Simulation summary

Compound; System; Functional; Remark; Result
loss of SiI3 from adsorbed cyclo[C(CH2CH3)(SiI3)CHCHCHCH] to give EtCp(ads) and SiI3(ads) on CsCl-type RuSi(110) with a terminating layer of Ru and Si; -; harmonic transition-state theory on r²SCAN+rVV10//rev-vdW-DF2; "the same calculation in rev-vdW-DF2 missed its lab check on barriers; a lower path, on which other bonds change too, may exist; only an estimate, as no saddle converged"; "log₁₀ of the forward rate constant kf (s⁻¹) at 200 °C 5.1; log₁₀ of the forward rate constant kf (s⁻¹) at 300 °C 6.4; log₁₀ of the forward rate constant kf (s⁻¹) at 400 °C 7.2; base-10 logarithm of the per-site reverse rate constant in s⁻¹ at 300 °C and unit coverages -10.3; log10 of the reaction probability per gas-surface collision at 300 °C 0.0"
the reaction IrO(cod)* → IrO* + cod* on Ir(211); cod: 1,5-cyclooctadiene; harmonic transition-state theory on rev-vdW-DF2; this method missed its lab check on barriers; "log₁₀ of the forward rate constant kf (s⁻¹) at 200 °C 3.6; log₁₀ of the forward rate constant kf (s⁻¹) at 300 °C 5.3; log₁₀ of the forward rate constant kf (s⁻¹) at 400 °C 6.6; base-10 logarithm of the per-site reverse rate constant in s⁻¹ at 300 °C and unit coverages -1.1"
Al(CH3)Cl2* → AlCl2* + CH3* on the Al-terminated γ-TiAl (110) surface; -; harmonic transition-state theory on optB88-vdW//rev-vdW-DF2; the same calculation in rev-vdW-DF2 missed its lab check on barriers; "log₁₀ of the forward rate constant kf (s⁻¹) at 200 °C 8.2; log₁₀ of the forward rate constant kf (s⁻¹) at 300 °C 8.9; log₁₀ of the forward rate constant kf (s⁻¹) at 400 °C 9.4; base-10 logarithm of the per-site reverse rate constant in s⁻¹ at 300 °C and unit coverages 10.9; log10 of the reaction probability per gas-surface collision at 300 °C 0.0"
reaction RuCp2* → Ru(Cp)* + (Cp)* on Ru(0001) precovered with 5.0 O per nm²; surface cell area 1.59 nm²; harmonic transition-state theory on rev-vdW-DF2; "this method missed its lab check on clean surfaces' barriers; DFT didn't follow the whole path; may be too fast, as any rise to the separated fragments isn't counted"; "log₁₀ of the forward rate constant kf (s⁻¹) at 200 °C -1.3; log₁₀ of the forward rate constant kf (s⁻¹) at 300 °C 1.0; log₁₀ of the forward rate constant kf (s⁻¹) at 400 °C 2.7; log10 of the probability of reaction per impinging gas molecule at 300 °C, provided the layer does not block it -6.5"
elementary step N(CH3)2* + * → CH3NCH2* + H* on C54-TiSi2(111) with Si termination; -; harmonic transition-state theory on RPBE//rev-vdW-DF2; -; "log₁₀ of the forward rate constant kf (s⁻¹) at 200 °C -0.4; log₁₀ of the forward rate constant kf (s⁻¹) at 300 °C 1.9; log₁₀ of the forward rate constant kf (s⁻¹) at 400 °C 3.6; base-10 logarithm of the per-site reverse rate constant in s⁻¹ at 300 °C and unit coverages 4.0"
I elimination from adsorbed cyclo[C(CH2CH3)(SiI)CHCHCHCH] to adsorbed cyclo[C(CH2CH3)(Si)CHCHCHCH] plus adsorbed I on the Si-terminated CoSi2(111) surface; -; harmonic transition-state theory on rev-vdW-DF2; "this method missed its lab check on barriers; the saddle has no imaginary mode on a rigid slab; an earlier saddle may be higher"; "log₁₀ of the forward rate constant kf (s⁻¹) at 200 °C 10.0; log₁₀ of the forward rate constant kf (s⁻¹) at 300 °C 10.7; log₁₀ of the forward rate constant kf (s⁻¹) at 400 °C 11.3; base-10 logarithm of the per-site reverse rate constant in s⁻¹ at 300 °C and unit coverages 5.9"
MoF2* + H* → MoF* + HF* on the Mo/N-terminated β-Mo2N(001) surface; -; harmonic transition-state theory on optB88-vdW//rev-vdW-DF2; the same calculation in rev-vdW-DF2 missed its lab check on barriers; "log10(kf/s⁻¹) at 200 °C, per site at unit coverages -6.1; log10(kf/s⁻¹) at 300 °C, per site at unit coverages -2.5; log10(kf/s⁻¹) at 400 °C, per site at unit coverages 0.1; base-10 logarithm of the per-site reverse rate constant in s⁻¹ at 300 °C and unit coverages 11.7"
reaction Al(Me-amd)* → Al* + Me-amd* on Al/Ni-terminated NiAl(110); Me-amd: N,N'-dimethylacetamidinate; harmonic transition-state theory on r²SCAN+rVV10//rev-vdW-DF2; "the same calculation in rev-vdW-DF2 missed its lab check on barriers; the saddle has no imaginary mode on a rigid slab; DFT didn't follow the whole path"; "log₁₀ of the forward rate constant kf (s⁻¹) at 200 °C -4.6; log₁₀ of the forward rate constant kf (s⁻¹) at 300 °C -2.0; log₁₀ of the forward rate constant kf (s⁻¹) at 400 °C -0.2; base-10 logarithm of the per-site reverse rate constant in s⁻¹ at 300 °C and unit coverages 10.7"
elementary step SiICH2CHCH2* + * → SiCH2CHCH2* + I* on NiSi2(111) with Si termination; -; harmonic transition-state theory on optB88-vdW//rev-vdW-DF2; the same calculation in rev-vdW-DF2 missed its lab check on barriers; "log₁₀ of the forward rate constant kf (s⁻¹) at 200 °C 10.5; log₁₀ of the forward rate constant kf (s⁻¹) at 300 °C 10.8; log₁₀ of the forward rate constant kf (s⁻¹) at 400 °C 11.0; base-10 logarithm of the per-site reverse rate constant in s⁻¹ at 300 °C and unit coverages 10.4"
reaction Rh(C2H4)2(Cp)* + O* → Rh(C2H4)2* + cyclo[CH(O)CHCHCHCH]* on Rh(211); -; harmonic transition-state theory on RPBE//rev-vdW-DF2; "the barrier may be far too high, as the path may not begin at the reactant's lowest pose; only an estimate, as no saddle converged"; "log10(kf/s⁻¹) at 200 °C, per site at unit coverages 8.0; log10(kf/s⁻¹) at 300 °C, per site at unit coverages 9.0; log10(kf/s⁻¹) at 400 °C, per site at unit coverages 9.7"
the reaction CH2CO* → CH2C* + O* on Pt(111); -; harmonic transition-state theory on r²SCAN+rVV10//rev-vdW-DF2; the same calculation in rev-vdW-DF2 missed its lab check on barriers; "log₁₀ of the forward rate constant kf (s⁻¹) at 200 °C -10.1; log₁₀ of the forward rate constant kf (s⁻¹) at 300 °C -6.2; log₁₀ of the forward rate constant kf (s⁻¹) at 400 °C -3.5; base-10 logarithm of the per-site reverse rate constant in s⁻¹ at 300 °C and unit coverages -2.2; log10 of the reaction probability per gas-surface collision at 300 °C -5.6"
the reaction Mo((CH3)3CN)2* + O* → Mo(CH3C(CH2)(CH3)N)((CH3)3CN)* + OH* on Mo(110); -; harmonic transition-state theory on r²SCAN+rVV10//rev-vdW-DF2; "the same calculation in rev-vdW-DF2 missed its lab check on barriers; a ligand is bound by another atom than usual"; "log10(kf/s⁻¹) at 200 °C, per site at unit coverages -0.9; log10(kf/s⁻¹) at 300 °C, per site at unit coverages 1.5; log10(kf/s⁻¹) at 400 °C, per site at unit coverages 3.2; base-10 logarithm of the per-site reverse rate constant in s⁻¹ at 300 °C and unit coverages 5.4"